amorphous-phase Ga₂O₃, O atom (bonded to 3 Ga at 1.82 to 1.95 Å), pristine structure from quench run 6
functional: r²SCAN
remark: such values missed their lab check; a learned potential made the glass
¹⁷O quadrupolar coupling constant C_Q: 4.64 MHz
asymmetry parameter η of the electric field gradient tensor: 0.54

Ga-Zn-O in the amorphous phase (Ga:Zn at. ratio 5:1), Ga atom (neighbours O at 1.80, 1.86 and 1.94 Å; H at 1.55 Å; nearest metal Ga at 2.84 Å; 1.55 Å from the defect) at interstitial H (charge -1; as H on metal; nearest metals Ga at 1.5 Å, Zn at 2.1 Å, Ga at 2.5 Å, Ga at 2.8 Å and Ga at 2.9 Å)
functional: r²SCAN
remark: such values missed their lab check; a learned potential made the glass; usually not the lowest form at this charge
C_Q (e²qQ/h) of ⁷¹Ga: 26.3 MHz
asymmetry parameter η of the electric field gradient tensor: 0.37

zinc-blende GaAs (space group F-43m), Ga on As's site, net spin 1 μB at charge -1 and 0 μB at charge -2
functional: r²SCAN
remark: such values missed their lab check
E_rel (q = -1, from the q = -2 geometry): 0.14 eV
Huang–Rhys factor in charge state -1, starting from the geometry of charge state -2: 8.9
effective harmonic phonon energy of the q = -1 potential energy curve in the -1/-2 configuration coordinate diagram: 15 meV
E_rel (q = -2, from the q = -1 geometry): 0.19 eV
Huang–Rhys factor in charge state -2, starting from the geometry of charge state -1: 10
effective harmonic phonon energy of the q = -2 potential energy curve in the -1/-2 configuration coordinate diagram: 18 meV

monoclinic hafnium dioxide, Rh(Hf) defect, charge +1, spin 1, about C1 symmetry, nucleus: O with 1 Rh at 1.84 Å and 2 Hf at 2.31 to 2.33 Å, 1.84 Å from the atom with the most spin
functional: HSE06
¹⁷O isotropic hyperfine coupling constant: -18.1 MHz
electron–nuclear dipolar coupling constant T for ¹⁷O (A∥ = A_iso + 2T): -22.3 MHz
spin-up minus spin-down electron count in the atom's Voronoi cell: 0.450 electrons
s-orbital spin population in the atom's PAW sphere: 0.007 electrons
local p-channel spin population (PAW-sphere projection): 0.369 electrons

amorphous 2:3:1 indium-gallium-zinc oxide, O atom (bonded to 1 In and 2 Ga; 2.77 Å from the defect) at an O vacancy (charge 0; the missing O was bonded to 1 In and 2 Ga; nearest metals Ga at 1.6 Å, Ga at 1.6 Å, In at 2.3 Å, Ga at 3.5 Å and Ga at 3.8 Å)
functional: HSE06 on r²SCAN geometries
remark: such values missed their lab check; a learned potential made the glass; the sign means little, as η is near 1
¹⁷O quadrupolar coupling constant C_Q: 4.46 MHz

reaction AlCpI* → Al(Cp)* + I* on Al/Ir-terminated IrAl(110)
functional: harmonic transition-state theory on optB88-vdW//rev-vdW-DF2
remark: the same calculation in rev-vdW-DF2 missed its lab check on barriers; an adsorbate's ring lies on the surface, and has nearly left its metal; the saddle has no imaginary mode on a rigid slab; close to its periodic image, so may depend on the cell's size
200 °C forward rate constant, log10(k/s⁻¹): 4.9
300 °C forward rate constant, log10(k/s⁻¹): 6.2
400 °C forward rate constant, log10(k/s⁻¹): 7.1

H interstitial in amorphous In-Ga-Zn-O (In:Ga:Zn = 1:1:4), 156-atom cell, configuration 2
functional: HSE06 (relaxed in HSE06) + transition-state theory with r²SCAN prefactors
remark: a learned potential made the glass; the activation energy is too high, to judge by measurements
log₁₀(D / cm² s⁻¹) in charge state +1 at 100 °C: -18.0
log₁₀(D / cm² s⁻¹) in charge state +1 at 200 °C: -14.4
log₁₀(D / cm² s⁻¹) in charge state +1 at 300 °C: -12.0
log₁₀(D / cm² s⁻¹) in charge state +1 at 400 °C: -10.4

bare GaN(101̄0) surface, band of the antisymmetric Ga-N stretch of N bonded to three Ga and Si (mixed with the Ga-N stretch of N bonded to two C and Ga; the lower in wavenumber of 2 such; one mode per cell) at the reacting site after the step SiMe3(NMe2) → SiMe3* + NMe2*, 1.0 nm² per periodic cell
functional: PBEsol
remark: the product may have lower forms
mean length of the bonds involved in the stretch: 2.005 Å

amorphous 10:1:1 indium-gallium-zinc oxide, O atom (neighbours Ga at 1.88 Å (which has 3 O), In at 2.10 Å (5 O), In at 2.14 Å (5 O); 2.59 Å from the defect) at an O vacancy with one H 2.7 Å away (charge -1; as H on metal; the missing O was bonded to 3 In; the metals nearest to the vacant site are Ga at 1.6 Å, In at 2.1 Å, In at 2.1 Å, In at 2.2 Å and In at 3.9 Å)
functional: r²SCAN ΔSCF
remark: not checked against measurements; a learned potential made the glass; it may ionize in a larger cell; metals trap two of the electrons, and in HSE06 such forms are almost never as stable as charge +1; without the cell's charged background, about 0.2 eV higher per unit of positive charge
O 1s binding energy relative to the average for oxygen in the defect-free film: -0.40 eV

In-Zn-O in the amorphous phase (In:Zn at. ratio 2:1), O atom (neighbours Zn at 1.86 Å (which has 4 O), Zn at 1.90 Å (4 O), In at 2.09 Å (6 O); 2.34 Å from the defect) at interstitial H (charge -1; as H on metal; nearest metals In at 1.9 Å, In at 2.0 Å, Zn at 2.5 Å, Zn at 2.8 Å and In at 3.0 Å)
functional: HSE06 on r²SCAN geometries
remark: such values missed their lab check; a learned potential made the glass; usually not the lowest form at this charge
¹⁷O quadrupolar coupling constant C_Q: 5.46 MHz
asymmetry parameter η of the electric field gradient tensor: 0.55

the reaction SiH3Cl* → SiH2Cl* + H* on Si-terminated IrSi(011) (axes b < a < c) precovered with 19.1 Ir per nm², 1.57 nm² cell
functional: harmonic transition-state theory on optB88-vdW//rev-vdW-DF2
remark: the same calculation in rev-vdW-DF2 missed its lab check on clean surfaces' barriers; an adsorbed state may be short-lived; the saddle is mainly another motion than the bond's breaking
log10 of the reverse rate constant in s⁻¹ at 300 °C, per site at unit coverages: -5.7

hydroxylated hexagonal La₂O₃(0001) with a surface OH concentration of 10.0 × 10¹⁴ cm⁻², surface O atom (bonded to 2 H and La; donating an H bond to O; 0.7 Å above the adsorbate-free surface's top heavy atom) beside reacted SiHCl3 (split into Cl2HSi (on O) and Cl (on La)), adsorbate coverage of 0.83 per nm²
functional: r²SCAN ΔSCF on r²SCAN+rVV10 geometries
remark: its lab check passed, but had no case like this; one of several forms of this termination; the surface is metastable, as it has a lower form; the substrate's O line converged slowly; other products may be lower
O 1s XPS shift due to initial-state effects, measured from the substrate's own peak: 1.91 eV